First-principles data

Crystal & Space group & System & Functional & Remark & Result \\
\hline
amorphous indium-zinc oxide (1:2 In:Zn) & - & In atom (bonded to 4 O and 1 H; to 5 O without the defect; 1.96 Å from the defect) at an O vacancy holding one H (charge +1; as H on metal; the missing O was bonded to 2 In and 2 Zn; nearest metals Zn at 1.9 Å, In at 2.3 Å, Zn at 2.6 Å, In at 2.7 Å and Zn at 3.1 Å) & r2SCAN meta-GGA & such values missed their lab check, which had only other elements; a learned potential made the glass; the sign means little, as η is near 1 & QCC C_Q for In-115 270 MHz; EFG tensor asymmetry 0.92 \\
unpassivated Co(0001) surface & - & reaction F* + SiMe3* → SiMe3F (ligand's removal by a reducing agent's fragment; following SiMe3F → SiMe3* + F*; the grafted Si is bonded to three Co of the surface), 0.84 nm² cell & r2SCAN+rVV10 & - & ZPE contribution to the activation energy -0.03 eV; zero-point correction to ΔE_rxn, to the separated products 0.02 eV \\
one Ga atom on free-standing monolayer 1T-PtSe2 with two Se vacancies, one in each face and as close as they can be & - & - & r2SCAN+rVV10 & not checked against measurements; leaving the opening costs more & out-of-plane migration barrier through the layer from the landing site 1.01 eV \\
amorphous indium-gallium oxide (1:1 In:Ga) & - & O atom (neighbours Ga at 1.85 Å (which has 4 O), In at 2.00 Å (5 O), In at 2.03 Å (5 O); 2.68 Å from the defect) at an O vacancy holding one H (charge +1; as H on metal; the missing O was bonded to 3 In and 1 Ga; nearest metals Ga at 1.9 Å, In at 2.3 Å, In at 2.6 Å, In at 2.7 Å and Ga at 3.6 Å) & r2SCAN meta-GGA & not checked against measurements; a learned potential made the glass; without the cell's charged background, about 0.2 eV higher per unit of positive charge; with the core hole its sign may differ & initial-state O 1s core-level shift (CLS) from the mean O binding energy in the defect-free film 0.28 eV; initial-state O 1s core-level shift (CLS) from the same atom's binding energy in the pristine structure 0.55 eV \\
amorphous In-Zn oxide (In:Zn = 1:5) & - & Zn atom (bonded to 4 O; 3.85 Å from the defect) (the higher in coupling of 2 such) at two interstitial H from a split H2 (charge 0; as one H on metal and a hydroxyl; the metals nearest to either H are Zn at 1.6 Å, Zn at 2.4 Å, Zn at 2.5 Å, In at 2.6 Å and In at 2.7 Å) & r2SCAN meta-GGA & such values missed their lab check; a learned potential made the glass; includes a lasting rearrangement of the glass & C_Q(⁶⁷Zn) 41.0 MHz; EFG tensor asymmetry 0.47 \\
hydroxylated α-Al2O3(0001) termination with 15.3 μ-OH/nm² & - & C atom (in C6H18N3Zr; bonded to 3 H and N; one of 6 alike) of the adsorbed product of the step O-H* + Zr(NMe2)4 → O-Zr(NMe2)3* + HNMe2, coverage 0.73 per nm² & PBEsol ΔSCF on r2SCAN+rVV10 geometries & not checked against measurements; the product may have lower forms & C 1s chemical shift relative to C bonded to 3 H and N in gaseous tetrakis(dimethylamido)zirconium, averaged over 8 such atoms -1.48 eV \\
unmodified ZrO2(001) in the monoclinic phase & - & ordered monolayer of the phosphonic acid C12H27O3P (R-PO(OH)2 → RPO3H* + H*, R = dodecyl, H* on a surface anion), 2.48 molecules per nm², 2 per cell & rev-vdW-DF2 & this kind of calculation missed its lab check; such changes were mostly too negative; the surface may rebuild to a lower form; protons moved, so the layer isn't quite the equation's product; includes a rearrangement of the surface & work function shift relative to the uncoated surface, from the vacuum potential step in the absence of band bending -1.73 eV \\
HZO & Pc, no. 7 & W-for-Hf substitution, polar orthorhombic phase, Hf and Zr in alternate (001) planes, charge -1, spin 3/2, about C1 symmetry, nucleus: Hf with 7 O at 2.04 to 2.24 Å, 3.42 Å from the atom with the most spin & HSE06 hybrid DFT & hardly checked against measurements for such a metal; the isotropic part lacks core polarization & ¹⁷⁷Hf principal hyperfine coupling constant (smallest in magnitude) 3.95 MHz; ¹⁷⁷Hf HFC principal value Aii (second largest in magnitude) 4.20 MHz; largest-magnitude principal value of the ¹⁷⁷Hf hyperfine tensor 4.65 MHz \\
diamond cubic Si & Fd-3m & Al on Si's site next to Zn on Si's site, net spin 1 μB at charge 0 and 0 μB at charge -1 & HSE06 hybrid DFT & such values missed their lab check & PL band width W(0 K) for electron capture by the 0 state 0.11 eV; PL band width W(0 K) for hole capture by the -1 state 0.05 eV \\
Si–Br bond cleavage by F⁻ in Si(SiH3)3–Br (a cluster model of halogen-etched silicon) in aqueous solution & - & 6 further explicit waters, etchant at 1 mol/L, associative path & ωB97M-V/C-PCM//B3LYP-D4 & this method missed its lab check & ΔGRC relative to isolated reactants (T = 25 °C) 25.2 kJ/mol; relative Gibbs energy of the intermediate adduct (25 °C, separated reactants taken as zero) -42.5 kJ/mol; ΔG of the product complex vs. separated reactants (25 °C) -57.6 kJ/mol \\
F-decorated V_O near the interface between the (001) face of monoclinic HfO2 and amorphous SiO2 & - & 0.5 Å into the monoclinic HfO2 from interface 2 & HSE06 hybrid DFT & one site in one model & net spin moment, q = -3 0.00 Bohr magnetons; d(F–Hf), shortest bond of the F atom, q = -3 2.087 Å; intrinsic atomic orbital charge, F atom, q = -3 -0.48 e \\
rhombohedral yttrium oxyfluoride & R-3m, no. 166 & Ir-for-Y substitution & r2SCAN meta-GGA & - & iridium Bader net charge at a total defect charge of +4 2.44 e; iridium Bader net charge at a total defect charge of +3 2.26 e; iridium Bader net charge at a total defect charge of +2 2.01 e; iridium Bader net charge at a total defect charge of +1 1.77 e; iridium Bader net charge at a total defect charge of 0 1.31 e; iridium Bader net charge at a total defect charge of -1 0.92 e \\
unpassivated Al(111) surface & - & reaction GaMe3 → GaMe2* + Me* (dissociative adsorption), 1.10 nm² cell & RPBE//r2SCAN+rVV10 & not checked against measurements & adsorption energy before reaction (negative if bound) 0.33 eV; E_rxn (product vs. separated reactants) 0.20 eV \\
amorphous In-Ga-Zn-O (In:Ga:Zn = 3:2:1) & - & O atom (bonded to 2 In and 1 Zn; to 2 In and 2 Zn without the defect; 1.73 Å from the defect) at interstitial H (charge -1; as a hydroxyl; nearest metals Zn at 2.2 Å, Zn at 2.4 Å, Zn at 2.5 Å, In at 3.0 Å and In at 3.1 Å) & r2SCAN meta-GGA & such values missed their lab check; a learned potential made the glass; the structure isn't a minimum in HSE06; it may ionize in a larger cell; metals trap two of the electrons, and in HSE06 such forms are almost never as stable as charge +1 & ¹⁷O quadrupole coupling C_Q (eQV_zz/h) 2.56 MHz; EFG tensor asymmetry 0.64 \\
Si4O5N2 layer on the (001) surface of silicon & - & Si atom (bonded to 2 O at 1.64 to 1.65 Å and 2 Si at 2.28 to 2.32 Å; bonded to the added O; 1.2 Å into the Si from the interface) at interstitial O (charge 0; 0.5 Å into the Si from the interface) in a stack & HSE06 ΔSCF & atoms' shifts narrowly missed their lab check; one small model of the interface; the frozen core made Si's shifts 12% too large in test molecules & Si 2p CLS vs. the average BE inside defect-free Si 1.39 eV \\
cubic elemental silver & Fm-3m, no. 225 & Li diffusing by the vacancy mechanism, on Ag's site, paired with a vacancy of Ag & r2SCAN meta-GGA & - & Bader charge on Li at the saddle point 0.87 e; Li magnetic moment at the saddle point 0 Bohr magnetons; relaxation volume ΔV_rel at the transition state -4.3 Å³; minimum Li-Ag distance at the transition state 2.82 Å \\